Computed values

orthorhombic CuSe₂(010) deposited on cubic Ca₂Nb₂O₇(110) | r²SCAN+rVV10 | minimum interfacial distance 2.11 Å | interfacial dipole shift 0.76 eV